Simulation summary

| compound | symmetry | case | theory | remark | result |
|---|---|---|---|---|---|
| corundum (aluminum oxide) | - | F–Mg defect pair (F_{O}–Mg_{Al}), charge +1, spin 1/2, about C1 symmetry, nucleus: Mg with 1 F at 1.93 Å and 5 O at 1.93 to 2.22 Å, part of the defect, 2.22 Å from the atom with the most spin | DFT-HSE06 | HSE06, which gave the structure, may spread the hole too far | C_Q(²⁵Mg) 16.7 MHz; asymmetry parameter η 0.21; net spin within the atom's Voronoi cell 0.005 electrons; l = 0 projected spin population in the atom's PAW sphere -0.001 electrons; N_d↑ − N_d↓ in the atom's PAW sphere 0.001 electrons |
| amorphous In-Ga-Zn oxide (In:Ga:Zn = 2:3:1) | - | O atom (bonded to 1 In, 1 Ga and 1 Zn; 3.57 Å from the defect) at an O vacancy holding one H (charge +1; as H on metal; the missing O was bonded to 1 In, 2 Ga and 1 Zn; nearest metals Ga at 1.8 Å, Zn at 2.2 Å, In at 2.4 Å, Ga at 3.1 Å and Zn at 3.5 Å) | DFT-r2SCAN | such values missed their lab check; a learned potential made the glass; includes a lasting rearrangement of the glass | C_Q(¹⁷O) 3.99 MHz; electric field gradient asymmetry parameter 0.84 |
| Si_W in a-W50Si20N30 | - | mean over sites | PBEsol on r2SCAN geometries | not checked against measurements; a learned potential made the glass; some hops differ from the host atom's; some hops don't start from their lowest state; only 2 sites gave a value; sites were chosen for an easy hop of the host's atom | dopant–vacancy pair binding energy, adjacent W vacancy, positive if attractive 0.12 eV; E_a(vacancy hop) − E_a(W self-hop), from barrier difference minus vacancy binding -1.14 eV |
| amorphous In-Ga-Zn oxide (In:Ga:Zn = 1:1:2) | - | Zn atom (bonded to 4 O; 3.52 Å from the defect) at an O vacancy holding two H (charge 0; as two H on metals; the missing O was bonded to 1 In, 1 Ga and 2 Zn; nearest metals In at 2.1 Å, Zn at 2.1 Å, Zn at 2.1 Å, Ga at 2.5 Å and Zn at 3.4 Å) | DFT-r2SCAN | not checked against measurements; a learned potential made the glass; with the core hole its sign may differ | Zn 1s binding energy shift without final-state effects, relative to the Zn average in the defect-free film -0.04 eV; ΔE_B(Zn 1s, initial state) with respect to the same site in the defect-free cell 0.17 eV |
| beta-gallium(III) oxide | - | Os on the Ga site, on the Ga site with 6 O neighbours at a mean 2.00 Å, net spin 3 μB at charge +2 and 2 μB at charge +1 | DFT-HSE06 | - | (2+/+) charge transition level above the VBM 1.88 eV; (2+/+) charge transition level below the CBM 2.33 eV |
| rhombohedral YOF | R-3m | Fe on Y's site, in the growth that favours it most, with chemical potentials relative to the elements of -2.62 eV for Fe and -8.27 eV for Y | r2SCAN with HSE06 band edges | an unsure finite-size correction; not checked against measurements | formation energy at the VBM for charge state -3 17.07 eV |
| β-silicon nitride | P63/m | Mg–Si defect pair (Mg_{Si}–Si_{N}), charge -2, spin 1/2, on the N site with 3 Si at a mean 1.74 Å, about Cs symmetry, nucleus: Si with 2 Si at 2.21 Å and 1 Mg at 2.46 Å, part of the defect and with the most spin | r2SCAN on HSE06 geometries | - | net spin within the atom's Voronoi cell 0.462 electrons |
| HfN (hafnium nitride) | Fm-3m | freestanding [110]-oriented nanowire, 0.8 nm in diameter,, 14 atoms per repeat, as Hf7N7 | PBEsol on rescaled r2SCAN geometries | - | Fermi-level DOS per atom 0.491 states/(eV atom) |